Relaxed structures from a DFT study of a P vacancy near the interface of pseudomorphic In0.5Ga0.5As on InP(001)

They can include metastable forms and reference structures, such as a clean host or a free molecule. Learned potentials proposed many of the starting structures, and made any amorphous part.

A periodic cell (As56Ga24In72P39, charge +1), relaxed in HSE06:
191
Lattice="11.8138 0 0 0 11.8138 0 0 0 35.5036" pbc="T T T"
As 4.368 1.556 0.744
As 10.274 1.555 0.744
As 1.522 4.333 0.745
As 7.428 4.333 0.743
As 4.367 7.462 0.743
As 10.275 7.463 0.744
As 1.521 10.238 0.741
As 7.429 10.241 0.745
Ga 2.948 2.95 2.222
Ga 8.854 2.95 2.221
In 5.902 5.903 2.19
In 11.809 5.903 2.19
Ga 2.947 8.856 2.221
Ga 8.855 8.857 2.222
In 5.902 11.811 2.19
In 11.809 11.809 2.189
As 1.589 1.462 3.675
As 7.496 1.462 3.675
As 4.301 4.447 3.675
As 10.208 4.447 3.674
As 1.589 7.369 3.675
As 7.496 7.369 3.675
As 4.301 10.354 3.674
As 10.209 10.354 3.675
In 5.902 2.959 5.129
In 11.809 2.961 5.131
In 5.902 8.867 5.13
In 11.809 8.866 5.13
Ga 2.948 0.006 5.155
Ga 8.855 0.006 5.156
Ga 2.947 5.913 5.156
Ga 8.856 5.913 5.155
As 4.315 1.488 6.616
As 10.221 1.489 6.615
As 1.576 4.442 6.619
As 7.484 4.439 6.614
As 4.314 7.396 6.616
As 10.223 7.395 6.616
As 1.577 10.346 6.614
As 7.483 10.347 6.617
In 5.903 0.017 8.093
In 11.81 0.015 8.088
Ga 2.949 2.969 8.075
Ga 8.855 2.969 8.076
In 5.902 5.922 8.088
In 11.809 5.926 8.096
Ga 2.948 8.877 8.076
Ga 8.856 8.876 8.075
As 1.585 1.502 9.554
As 7.491 1.505 9.561
As 4.31 4.444 9.556
As 10.213 4.444 9.559
As 1.585 7.416 9.563
As 7.491 7.408 9.554
As 4.306 10.352 9.559
As 10.215 10.352 9.556
Ga 2.947 0.027 11.015
Ga 8.859 0.026 11.015
In 5.904 2.982 11.035
In 11.809 2.976 11.027
Ga 2.952 5.932 11.013
Ga 8.852 5.931 11.016
In 5.903 8.883 11.026
In 11.809 8.895 11.037
As 4.312 1.495 12.5
As 10.225 1.493 12.501
As 1.579 4.473 12.49
As 7.484 4.476 12.508
As 4.322 7.397 12.5
As 10.223 7.398 12.495
As 1.572 10.396 12.51
As 7.487 10.376 12.492
Ga 2.948 2.996 13.932
Ga 8.862 2.988 13.938
Ga 2.945 8.892 13.923
Ga 8.86 8.895 13.929
In 5.908 0.033 13.979
In 0.001 0.059 14.016
In 5.903 5.941 14.008
In 11.807 5.933 13.984
As 7.5 1.54 15.429
As 10.22 4.436 15.448
As 1.592 7.441 15.426
As 7.529 7.436 15.448
As 4.299 10.344 15.42
As 10.214 10.341 15.434
As 1.575 1.606 15.469
As 4.291 4.439 15.452
Ga 2.957 0.073 16.822
Ga 8.863 0.042 16.855
In 5.904 2.986 16.923
Ga 2.894 5.917 16.878
Ga 8.891 5.934 16.902
In 11.776 8.845 16.915
In 5.92 8.902 16.895
In 0.006 3.077 17.024
As 4.396 7.265 18.34
As 1.479 10.507 18.289
As 7.431 10.477 18.34
As 4.352 1.427 18.355
As 10.283 1.415 18.359
As 7.446 4.547 18.361
As 10.326 7.286 18.429
As 1.477 4.716 18.522
In 3.219 9.159 19.611
In 5.933 0.074 19.944
In 2.894 2.982 19.884
In 8.902 3.011 19.91
In 8.851 8.892 19.862
In 11.784 0.019 19.979
In 5.947 5.931 19.985
In 0.118 6.262 20.317
P 1.472 1.495 21.404
P 7.431 1.511 21.405
P 4.455 4.38 21.374
P 10.394 4.465 21.404
P 7.426 7.403 21.407
P 4.475 10.348 21.42
P 10.367 10.261 21.388
In 0.057 8.54 22.6
In 5.917 2.897 22.91
In 11.781 2.929 22.875
In 8.86 5.855 22.89
In 5.941 8.83 22.874
In 2.903 11.776 22.871
In 8.884 11.765 22.855
In 3.139 5.654 23.085
P 1.423 10.16 24.183
P 4.406 1.423 24.339
P 10.334 1.433 24.338
P 10.355 7.346 24.311
P 4.436 7.381 24.35
P 7.387 10.322 24.34
P 1.437 4.376 24.388
P 7.372 4.396 24.358
In 0 11.693 25.731
In 8.858 2.909 25.828
In 5.917 5.868 25.85
In 11.787 5.903 25.847
In 2.904 8.845 25.805
In 8.88 8.834 25.794
In 5.899 11.78 25.827
In 2.953 2.882 25.857
P 1.446 1.38 27.248
P 7.373 1.442 27.29
P 4.419 4.397 27.293
P 10.331 4.393 27.289
P 1.473 7.356 27.297
P 7.395 7.364 27.276
P 4.411 10.298 27.27
P 10.341 10.299 27.276
In 11.81 2.894 28.745
In 5.904 2.922 28.775
In 2.946 5.876 28.78
In 8.856 5.875 28.772
In 5.898 8.83 28.756
In 11.808 8.832 28.775
In 2.945 11.774 28.767
In 8.861 11.78 28.762
P 4.413 1.453 30.229
P 10.325 1.452 30.232
P 1.469 4.378 30.22
P 7.381 4.398 30.237
P 4.421 7.365 30.233
P 10.324 7.363 30.236
P 1.474 10.302 30.241
P 7.38 10.301 30.224
In 2.946 2.927 31.733
In 8.857 2.929 31.733
In 5.902 5.885 31.701
In 11.809 5.873 31.69
In 2.95 8.835 31.737
In 8.851 8.837 31.733
In 5.902 11.789 31.693
In 11.808 11.79 31.702
P 1.463 1.437 33.189
P 7.37 1.435 33.183
P 4.426 4.431 33.184
P 10.335 4.43 33.186
P 1.463 7.337 33.181
P 7.37 7.344 33.189
P 4.43 10.34 33.186
P 10.332 10.338 33.186
In 5.902 2.938 34.642
In 11.809 2.939 34.646
In 5.902 8.847 34.646
In 11.809 8.842 34.64
In 2.948 5.891 34.692
In 8.856 5.892 34.693
In 2.95 11.799 34.693
In 8.854 11.799 34.692

A periodic cell (As56Ga24In72P39, charge +1), relaxed in HSE06:
191
Lattice="11.8138 0 0 0 11.8138 0 0 0 35.5036" pbc="T T T"
As 4.364 1.561 0.745
As 10.27 1.56 0.743
As 1.517 4.339 0.745
As 7.424 4.338 0.745
As 4.361 7.467 0.742
As 10.27 7.468 0.745
As 1.517 10.245 0.744
As 7.425 10.246 0.745
In 5.899 0 2.191
In 11.806 0 2.191
Ga 2.945 2.953 2.222
Ga 8.852 2.952 2.222
In 5.898 5.908 2.19
In 11.806 5.907 2.191
Ga 2.945 8.859 2.221
Ga 8.852 8.86 2.223
As 1.592 1.46 3.676
As 7.499 1.46 3.676
As 4.304 4.446 3.675
As 10.211 4.445 3.675
As 1.592 7.367 3.675
As 7.499 7.367 3.676
As 4.304 10.352 3.674
As 10.211 10.352 3.675
In -0.001 2.958 5.131
In 5.906 2.956 5.13
In -0.001 8.863 5.13
In 5.906 8.864 5.13
Ga 2.953 0.002 5.156
Ga 8.859 0.002 5.156
Ga 2.952 5.909 5.156
Ga 8.86 5.908 5.157
As 4.325 1.479 6.616
As 10.231 1.48 6.615
As 1.587 4.432 6.618
As 7.494 4.43 6.616
As 4.324 7.387 6.615
As 10.234 7.386 6.618
As 1.587 10.337 6.616
As 7.493 10.338 6.617
In 0.006 0.005 8.088
In 5.915 0.007 8.093
Ga 2.961 2.958 8.075
Ga 8.867 2.957 8.076
In 0.009 5.914 8.097
In 5.913 5.913 8.088
Ga 2.96 8.865 8.076
Ga 8.867 8.865 8.075
As 1.6 1.487 9.554
As 7.509 1.488 9.562
As 4.327 4.428 9.556
As 10.231 4.427 9.559
As 1.606 7.397 9.564
As 7.507 7.393 9.555
As 4.325 10.335 9.558
As 10.232 10.336 9.556
Ga 2.965 0.008 11.011
Ga 8.877 0.007 11.018
In 0.013 2.957 11.029
In 5.922 2.965 11.032
Ga 2.976 5.914 11.018
Ga 8.872 5.914 11.013
In 0.013 8.872 11.032
In 5.922 8.867 11.028
As 4.336 1.471 12.494
As 10.248 1.468 12.506
As 1.6 4.452 12.491
As 7.51 4.452 12.504
As 4.355 7.371 12.509
As 10.243 7.376 12.495
As 1.599 10.364 12.501
As 7.51 10.352 12.498
Ga 2.976 2.972 13.925
Ga 8.883 2.966 13.94
Ga 2.971 8.865 13.921
Ga 8.884 8.869 13.937
In 0.023 0.014 14.006
In 5.93 0.013 13.979
In 0.014 5.911 13.984
In 5.951 5.922 14.017
As 7.527 1.512 15.432
As 1.609 1.553 15.443
As 4.329 4.413 15.437
As 10.242 4.414 15.449
As 1.61 7.423 15.423
As 4.331 10.312 15.419
As 10.242 10.306 15.445
As 7.585 7.405 15.477
Ga 2.988 0.038 16.818
Ga 2.926 5.891 16.849
Ga 8.882 0.005 16.86
In 5.938 2.969 16.922
In 11.8 8.812 16.938
In 5.953 8.873 16.898
In 0.017 2.998 16.974
Ga 8.963 5.915 16.954
As 4.4 1.38 18.338
As 4.413 7.244 18.323
As 1.5 10.487 18.298
As 10.288 1.391 18.361
As 7.466 4.54 18.369
As 1.533 4.593 18.422
As 7.477 10.427 18.359
As 10.45 7.228 18.524
In 3.246 9.135 19.607
In 5.966 0.04 19.945
In 2.973 2.954 19.864
In 8.91 2.997 19.912
In 8.878 8.812 19.881
In 0.016 0.039 19.976
In 5.922 5.887 19.991
In 0.335 6.048 20.324
P 1.466 1.542 21.402
P 7.39 1.549 21.408
P 4.38 4.431 21.396
P 10.399 4.455 21.406
P 7.378 7.41 21.408
P 10.332 10.316 21.371
P 4.465 10.357 21.42
In 2.67 5.947 22.627
In 2.921 0.034 22.838
In 8.841 5.873 22.839
In 11.763 2.946 22.926
In 5.86 2.973 22.898
In 5.871 8.813 22.906
In 8.818 11.812 22.867
In 11.619 8.975 23.056
P 4.265 7.324 24.208
P 4.403 1.463 24.342
P 1.448 4.445 24.325
P 7.356 4.438 24.339
P 1.486 10.334 24.331
P 7.348 10.324 24.336
P 10.293 1.446 24.356
P 10.285 7.329 24.378
In 5.803 5.903 25.747
In 8.82 2.946 25.827
In 2.93 2.962 25.805
In 11.808 5.878 25.85
In 2.939 8.816 25.809
In 8.803 8.857 25.846
In 5.878 11.803 25.826
In 11.78 11.805 25.836
P 1.453 1.475 27.274
P 7.349 1.466 27.291
P 4.396 4.43 27.28
P 10.302 4.418 27.291
P 1.45 7.379 27.297
P 7.301 7.357 27.25
P 4.396 10.317 27.272
P 10.308 10.321 27.291
In 11.784 2.942 28.769
In 5.875 2.952 28.764
In 2.927 5.9 28.777
In 8.806 5.901 28.75
In 5.872 8.85 28.765
In 11.785 8.85 28.779
In 2.925 11.802 28.76
In 8.832 11.808 28.774
P 4.396 1.475 30.227
P 10.307 1.474 30.238
P 1.454 4.412 30.235
P 7.357 4.417 30.234
P 4.399 7.383 30.24
P 10.289 7.377 30.223
P 1.456 10.325 30.235
P 7.359 10.318 30.23
In 2.93 2.945 31.734
In 8.836 2.95 31.734
In 5.883 5.902 31.703
In 11.782 5.9 31.691
In 2.93 8.857 31.738
In 8.835 8.854 31.734
In 5.882 11.809 31.694
In 11.792 11.808 31.702
P 1.451 1.45 33.189
P 7.356 1.449 33.184
P 4.414 4.443 33.187
P 10.32 4.445 33.187
P 1.444 7.355 33.181
P 7.357 7.357 33.19
P 4.416 10.354 33.187
P 10.32 10.35 33.186
In 5.891 2.95 34.645
In 11.797 2.952 34.646
In 5.89 8.859 34.646
In 11.796 8.857 34.645
In 2.933 5.904 34.689
In 8.844 5.904 34.695
In 2.938 11.811 34.695
In 8.843 11.811 34.691

A periodic cell (As56Ga24In72P39, charge -1), relaxed in HSE06:
191
Lattice="11.8138 0 0 0 11.8138 0 0 0 35.5036" pbc="T T T"
As 4.377 1.564 0.733
As 10.282 1.562 0.733
As 1.531 4.342 0.733
As 7.436 4.34 0.733
As 4.374 7.468 0.731
As 10.285 7.472 0.731
As 1.53 10.248 0.732
As 7.439 10.25 0.734
In 0 0 2.183
In 5.908 0 2.183
Ga 2.954 2.954 2.214
Ga 8.86 2.953 2.214
In 0.001 5.908 2.183
In 5.907 5.907 2.183
Ga 2.954 8.859 2.213
Ga 8.862 8.861 2.214
As 1.597 1.463 3.673
As 7.504 1.462 3.673
As 4.31 4.447 3.674
As 10.217 4.447 3.672
As 1.597 7.369 3.673
As 7.504 7.37 3.673
As 4.309 10.353 3.672
As 10.217 10.353 3.674
In 0 2.956 5.137
In 5.908 2.955 5.137
In 0.001 8.861 5.138
In 5.906 8.862 5.138
Ga 2.954 0.002 5.16
Ga 8.861 0.003 5.161
Ga 2.954 5.91 5.162
Ga 8.862 5.909 5.161
As 4.324 1.479 6.622
As 10.229 1.481 6.623
As 1.584 4.434 6.623
As 7.492 4.433 6.622
As 4.32 7.388 6.625
As 10.232 7.385 6.625
As 1.584 10.341 6.622
As 7.49 10.341 6.622
In 0 0.004 8.11
In 5.909 0.005 8.114
Ga 2.954 2.958 8.092
Ga 8.861 2.958 8.096
In 0.005 5.911 8.117
In 5.908 5.911 8.109
Ga 2.95 8.867 8.098
Ga 8.86 8.864 8.092
As 1.591 1.49 9.57
As 7.498 1.491 9.578
As 4.317 4.427 9.57
As 10.222 4.427 9.576
As 1.591 7.4 9.583
As 7.498 7.397 9.571
As 4.315 10.336 9.575
As 10.22 10.335 9.571
Ga 2.95 0.009 11.045
Ga 8.861 0.004 11.049
Ga 2.966 5.916 11.047
Ga 8.861 5.917 11.046
In 0.001 2.957 11.064
In 5.905 2.962 11.067
In 5.905 8.864 11.064
In 11.799 8.864 11.071
As 4.315 1.476 12.525
As 10.235 1.462 12.527
As 1.581 4.465 12.513
As 7.491 4.459 12.524
As 4.343 7.363 12.536
As 10.207 7.381 12.539
As 1.585 10.353 12.517
As 7.49 10.353 12.525
In 5.899 0.001 14.023
Ga 2.951 2.988 13.973
Ga 8.864 2.968 13.967
In 0.005 5.928 14.032
Ga 2.948 8.851 13.967
Ga 8.828 8.862 14.013
In 0.003 11.805 14.039
In 5.947 5.927 14.075
As 1.596 1.529 15.448
As 7.501 1.514 15.443
As 4.309 10.292 15.45
As 4.304 4.441 15.48
As 10.211 4.431 15.46
As 1.594 7.426 15.477
As 10.227 10.285 15.479
As 7.506 7.432 15.578
Ga 2.954 0 16.865
In 5.916 2.977 16.948
Ga 8.846 11.801 16.876
In 11.801 2.975 16.952
Ga 2.952 5.944 16.962
Ga 8.957 5.941 17.007
In 11.807 8.838 17.032
In 5.791 8.836 17.075
As 4.408 1.346 18.333
As 10.221 1.426 18.338
As 1.536 4.516 18.385
As 7.414 4.58 18.381
As 7.463 10.391 18.369
As 1.536 10.473 18.362
As 10.492 7.182 18.589
As 4.139 7.404 18.585
In 11.781 0.056 19.911
In 2.979 2.905 19.869
In 8.824 2.985 19.92
In 8.912 8.813 19.906
In 5.839 5.96 19.968
In 5.932 11.789 19.96
In 2.564 8.973 20.312
In 0.387 5.823 20.395
P 1.469 1.498 21.399
P 7.376 1.495 21.403
P 4.423 4.378 21.375
P 10.338 4.366 21.418
P 7.377 7.405 21.405
P 10.353 10.338 21.362
P 4.44 10.355 21.418
In 2.594 5.782 22.542
In 0.38 8.943 22.494
In 8.926 5.943 22.84
In 8.842 11.773 22.844
In 2.998 0.054 22.876
In 11.763 2.89 22.915
In 5.924 2.981 22.886
In 5.84 8.818 22.878
P 4.226 7.272 24.139
P 10.545 7.474 24.121
P 7.409 4.479 24.318
P 7.369 10.291 24.319
P 1.51 10.371 24.316
P 10.286 1.419 24.364
P 4.469 1.503 24.366
P 1.446 4.367 24.354
In 5.813 5.925 25.687
In 11.806 5.935 25.73
In 2.955 8.822 25.73
In 8.963 8.825 25.676
In 2.959 2.948 25.82
In 8.844 2.966 25.797
In 5.925 11.788 25.8
In 11.809 11.783 25.798
P 10.342 4.453 27.242
P 7.386 7.378 27.15
P 4.425 10.301 27.241
P 1.472 1.457 27.276
P 7.382 1.471 27.277
P 4.434 4.446 27.268
P 1.474 7.377 27.252
P 10.336 10.304 27.264
In 5.903 2.955 28.733
In 11.812 2.964 28.719
In 2.949 5.915 28.733
In 8.827 5.91 28.687
In 0.004 8.84 28.733
In 5.942 8.844 28.684
In 2.955 11.784 28.726
In 8.867 11.8 28.73
P 4.42 1.472 30.205
P 10.337 1.483 30.205
P 1.481 4.424 30.213
P 7.389 4.426 30.207
P 4.447 7.395 30.196
P 10.311 7.375 30.197
P 1.481 10.315 30.218
P 7.389 10.318 30.205
In 2.951 2.946 31.699
In 8.862 2.951 31.696
In 5.907 5.906 31.665
In 11.801 5.903 31.66
In 2.968 8.852 31.698
In 8.861 8.853 31.7
In 0.003 11.812 31.665
In 5.907 11.806 31.66
P 1.471 1.452 33.171
P 7.378 1.452 33.163
P 4.435 4.447 33.165
P 10.341 4.446 33.171
P 1.471 7.358 33.159
P 7.378 7.359 33.172
P 4.439 10.355 33.171
P 10.343 10.355 33.165
In 0 2.951 34.626
In 5.908 2.95 34.621
In 0.004 8.858 34.619
In 5.909 8.858 34.627
In 2.951 5.903 34.666
In 8.86 5.904 34.673
In 2.955 11.811 34.672
In 8.861 11.812 34.668

A periodic cell (As56Ga24In72P39, charge -2, net moment 1 μB), relaxed in HSE06:
191
Lattice="11.8138 0 0 0 11.8138 0 0 0 35.5036" pbc="T T T"
As 4.38 1.563 0.734
As 10.285 1.56 0.734
As 1.535 4.341 0.733
As 7.439 4.339 0.733
As 4.378 7.467 0.734
As 10.286 7.469 0.733
As 1.532 10.245 0.731
As 7.442 10.248 0.734
In 5.909 -0.001 2.182
Ga 2.955 2.954 2.213
Ga 8.862 2.952 2.213
In 0.003 5.906 2.182
In 5.909 5.905 2.183
Ga 2.955 8.859 2.212
Ga 8.863 8.86 2.213
In 0.002 11.811 2.182
As 1.595 1.465 3.672
As 7.502 1.464 3.672
As 4.307 4.449 3.674
As 10.215 4.449 3.671
As 1.595 7.371 3.672
As 7.502 7.372 3.672
As 4.308 10.355 3.671
As 10.215 10.355 3.673
In 5.905 2.958 5.138
In 11.811 2.959 5.139
In 5.904 8.865 5.138
In 11.812 8.865 5.139
Ga 2.951 0.006 5.159
Ga 8.857 0.006 5.161
Ga 2.95 5.913 5.162
Ga 8.858 5.912 5.159
As 4.316 1.484 6.62
As 10.223 1.486 6.621
As 1.576 4.442 6.623
As 7.485 4.44 6.619
As 4.316 7.393 6.623
As 10.222 7.392 6.62
As 1.579 10.348 6.62
As 7.483 10.348 6.621
In 5.899 0.011 8.116
In 11.808 0.012 8.112
Ga 2.947 2.964 8.093
Ga 8.852 2.965 8.096
In 5.901 5.917 8.112
In 11.805 5.922 8.118
Ga 2.945 8.873 8.097
Ga 8.852 8.871 8.093
As 1.582 1.501 9.569
As 7.485 1.504 9.573
As 4.306 4.435 9.568
As 10.21 4.436 9.572
As 1.576 7.416 9.575
As 7.488 7.407 9.569
As 4.304 10.344 9.575
As 10.211 10.344 9.566
Ga 8.85 0.016 11.044
Ga 2.94 5.922 11.041
Ga 8.847 5.925 11.049
Ga 2.939 0.018 11.052
In 5.892 2.971 11.074
In 11.806 2.973 11.067
In 5.896 8.874 11.069
In 11.8 8.89 11.077
As 4.301 1.483 12.529
As 10.22 1.477 12.515
As 1.575 4.466 12.519
As 7.47 4.474 12.526
As 4.301 7.385 12.514
As 10.215 7.386 12.52
As 1.563 10.39 12.534
As 7.481 10.372 12.517
In 5.886 0.011 14.035
Ga 2.927 2.971 14
Ga 8.854 2.977 13.966
In 0.002 5.941 14.038
Ga 2.927 8.873 13.979
Ga 8.844 8.878 13.982
In 11.805 0.053 14.07
In 5.874 5.93 14.051
As 7.489 1.532 15.441
As 10.215 4.426 15.449
As 1.568 1.568 15.528
As 4.267 4.432 15.491
As 1.586 7.438 15.484
As 7.463 7.451 15.469
As 4.274 10.329 15.455
As 10.226 10.31 15.464
Ga 8.861 0.021 16.872
Ga 8.857 5.941 16.879
In 5.882 2.966 16.966
Ga 2.929 5.942 16.99
In 0.011 8.895 17.039
In 5.826 8.87 17.003
Ga 2.889 11.781 16.951
In 0.011 3.091 17.064
As 10.292 1.395 18.349
As 7.461 4.527 18.346
As 7.409 10.473 18.332
As 4.325 1.403 18.371
As 10.282 7.264 18.386
As 4.287 7.353 18.48
As 1.647 10.306 18.509
As 1.448 4.73 18.574
In 8.863 2.942 19.916
In 2.922 3.007 19.927
In 5.913 5.911 19.937
In 8.831 8.876 19.859
In 0.035 11.79 19.92
In 5.887 0.023 19.968
In 11.767 6.233 20.392
In 2.811 8.582 20.453
P 10.334 10.315 21.338
P 1.478 1.486 21.403
P 7.393 1.486 21.403
P 4.479 4.394 21.391
P 10.312 4.371 21.421
P 7.393 7.401 21.4
P 4.491 10.323 21.418
In 0.054 8.505 22.372
In 2.938 6.151 22.547
In 2.947 11.752 22.845
In 8.899 11.799 22.836
In 5.904 2.926 22.89
In 0.034 2.976 22.89
In 8.85 5.872 22.871
In 5.945 8.875 22.907
P 1.414 10.137 24.128
P 1.57 4.528 24.22
P 4.411 1.442 24.337
P 10.378 1.446 24.331
P 4.462 7.349 24.317
P 10.389 7.375 24.255
P 7.384 4.397 24.362
P 7.441 10.345 24.357
In 2.941 2.986 25.735
In 0.033 5.889 25.721
In 2.947 8.837 25.707
In 0.05 11.684 25.681
In 8.893 2.92 25.792
In 5.911 5.893 25.799
In 8.929 8.826 25.761
In 5.914 11.798 25.791
P 1.484 1.425 27.192
P 10.376 4.419 27.248
P 1.491 7.366 27.247
P 4.423 10.304 27.242
P 7.397 1.457 27.278
P 4.432 4.41 27.275
P 7.421 7.368 27.261
P 10.375 10.312 27.264
In 0.023 2.904 28.685
In 5.916 2.939 28.731
In 2.956 5.896 28.723
In 8.892 5.887 28.721
In 0.029 8.834 28.724
In 5.919 8.84 28.704
In 2.963 11.804 28.699
In 8.885 11.788 28.721
P 4.431 1.463 30.211
P 10.349 1.467 30.209
P 1.486 4.39 30.198
P 7.406 4.412 30.213
P 4.438 7.377 30.21
P 10.352 7.373 30.219
P 1.5 10.321 30.21
P 7.398 10.31 30.206
In 2.962 2.939 31.694
In 8.875 2.938 31.694
In 0.015 5.879 31.659
In 5.919 5.895 31.66
In 8.871 8.844 31.695
In 2.969 8.851 31.696
In 0.014 11.798 31.661
In 5.918 11.797 31.658
P 1.478 1.446 33.172
P 7.386 1.444 33.166
P 4.444 4.44 33.167
P 10.351 4.438 33.173
P 1.481 7.349 33.164
P 7.385 7.353 33.172
P 4.447 10.349 33.173
P 10.35 10.347 33.168
In 0.008 2.943 34.625
In 5.915 2.944 34.619
In 0.009 8.848 34.617
In 5.916 8.852 34.625
In 2.963 5.899 34.666
In 8.868 5.898 34.669
In 2.962 11.806 34.67
In 8.868 11.805 34.667

A periodic cell (As56Ga24In72P39, charge -2, net moment 1 μB), relaxed in HSE06:
191
Lattice="11.8138 0 0 0 11.8138 0 0 0 35.5036" pbc="T T T"
As 4.379 1.56 0.733
As 10.284 1.557 0.734
As 1.534 4.337 0.734
As 7.439 4.336 0.733
As 4.377 7.464 0.733
As 10.287 7.466 0.732
As 1.532 10.242 0.732
As 7.441 10.244 0.734
Ga 8.862 2.95 2.213
Ga 2.956 2.951 2.214
In 0.002 5.903 2.182
In 5.908 5.902 2.183
Ga 2.955 8.856 2.212
Ga 8.863 8.857 2.213
In 0.002 11.808 2.182
In 5.909 11.81 2.182
As 1.594 1.463 3.672
As 7.502 1.462 3.672
As 4.307 4.447 3.674
As 10.215 4.447 3.671
As 1.595 7.369 3.673
As 7.502 7.37 3.672
As 4.307 10.353 3.671
As 10.215 10.353 3.674
In 5.905 2.956 5.138
In 11.811 2.957 5.139
In 5.903 8.863 5.138
In 11.812 8.862 5.139
Ga 2.951 0.004 5.16
Ga 8.857 0.004 5.162
Ga 2.95 5.911 5.163
Ga 8.858 5.91 5.16
As 4.316 1.483 6.621
As 10.222 1.485 6.622
As 1.576 4.44 6.623
As 7.485 4.439 6.62
As 4.314 7.393 6.624
As 10.223 7.39 6.622
As 1.577 10.347 6.62
As 7.483 10.347 6.622
In 5.9 0.011 8.117
In 11.807 0.01 8.113
Ga 2.947 2.964 8.094
Ga 8.853 2.965 8.097
In 5.901 5.917 8.112
In 11.808 5.919 8.119
Ga 2.942 8.874 8.098
Ga 8.852 8.87 8.094
As 1.581 1.501 9.57
As 7.486 1.504 9.574
As 4.305 4.435 9.569
As 10.21 4.436 9.574
As 1.575 7.416 9.577
As 7.486 7.408 9.57
As 4.303 10.345 9.574
As 10.21 10.343 9.568
Ga 8.85 0.017 11.046
Ga 2.945 5.928 11.043
Ga 2.939 0.019 11.052
In 5.894 2.973 11.074
In 11.805 2.97 11.07
Ga 8.848 5.927 11.051
In 5.892 8.874 11.069
In 11.791 8.882 11.079
As 4.3 1.489 12.528
As 10.219 1.475 12.521
As 1.569 4.48 12.512
As 7.472 4.475 12.526
As 4.312 7.38 12.524
As 10.2 7.391 12.533
As 1.566 10.378 12.526
As 7.476 10.373 12.516
In 5.886 0.014 14.031
Ga 2.933 2.999 13.985
Ga 8.854 2.983 13.971
In 11.808 5.943 14.043
Ga 2.926 8.867 13.978
Ga 8.819 8.88 14.002
In 11.803 0.029 14.059
In 5.902 5.938 14.068
As 7.486 1.534 15.442
As 4.284 10.318 15.448
As 1.57 1.574 15.476
As 4.277 4.45 15.49
As 10.199 4.442 15.458
As 1.581 7.439 15.487
As 7.463 7.457 15.527
As 10.215 10.303 15.468
Ga 2.92 0.017 16.88
Ga 8.843 0.01 16.873
In 5.895 2.987 16.964
In 11.809 3.056 17.015
Ga 2.924 5.946 16.994
Ga 8.905 5.974 16.953
In 11.786 8.858 17.045
In 5.782 8.857 17.058
As 4.366 1.377 18.347
As 10.239 1.43 18.333
As 7.433 10.429 18.348
As 7.426 4.577 18.366
As 1.566 10.442 18.384
As 1.473 4.639 18.502
As 10.407 7.189 18.518
As 4.175 7.397 18.567
In 11.796 0.038 19.907
In 2.945 2.958 19.89
In 8.838 2.984 19.921
In 8.88 8.832 19.872
In 5.921 0.01 19.963
In 5.857 5.945 19.969
In 2.637 8.908 20.35
In 0.264 6.063 20.525
P 10.341 10.328 21.334
P 1.476 1.487 21.401
P 7.399 1.488 21.404
P 4.463 4.36 21.385
P 10.335 4.361 21.421
P 7.391 7.399 21.403
P 4.483 10.358 21.425
In 0.326 8.757 22.334
In 2.718 5.895 22.552
In 8.873 11.769 22.838
In 2.979 0.003 22.871
In 5.932 2.946 22.892
In 11.796 2.913 22.907
In 8.913 5.91 22.852
In 5.884 8.826 22.889
P 10.52 7.439 24.144
P 4.329 7.282 24.212
P 1.469 10.253 24.224
P 1.506 4.392 24.324
P 7.411 4.442 24.34
P 7.409 10.294 24.334
P 10.329 1.411 24.356
P 4.457 1.467 24.362
In 0.014 5.907 25.711
In 5.864 5.91 25.734
In 2.96 8.819 25.71
In 8.976 8.801 25.691
In 0.032 11.721 25.744
In 2.961 2.938 25.803
In 8.873 2.937 25.791
In 5.933 11.775 25.793
P 10.366 4.429 27.244
P 1.489 7.361 27.246
P 7.419 7.365 27.196
P 4.433 10.289 27.243
P 1.483 1.418 27.253
P 7.397 1.454 27.279
P 4.445 4.421 27.276
P 10.359 10.293 27.264
In 0.016 2.927 28.7
In 5.917 2.937 28.731
In 2.959 5.897 28.723
In 8.863 5.889 28.698
In 0.023 8.824 28.723
In 5.945 8.83 28.686
In 2.968 11.773 28.718
In 8.883 11.782 28.72
P 4.432 1.457 30.211
P 10.348 1.466 30.207
P 1.489 4.4 30.207
P 7.404 4.41 30.212
P 4.451 7.378 30.201
P 10.336 7.364 30.208
P 1.494 10.302 30.22
P 7.4 10.306 30.206
In 2.962 2.934 31.694
In 8.874 2.936 31.694
In 0.006 5.883 31.657
In 5.918 5.892 31.66
In 2.976 8.839 31.696
In 8.872 8.839 31.694
In 0.014 11.796 31.66
In 5.919 11.792 31.658
P 1.478 1.442 33.172
P 7.386 1.441 33.166
P 4.443 4.436 33.166
P 10.35 4.435 33.173
P 1.48 7.345 33.163
P 7.385 7.349 33.172
P 4.447 10.345 33.173
P 10.35 10.344 33.167
In 0.007 2.94 34.625
In 5.914 2.941 34.619
In 0.01 8.847 34.617
In 5.916 8.848 34.625
In 2.96 5.894 34.666
In 8.867 5.895 34.67
In 2.962 11.802 34.669
In 8.868 11.802 34.666
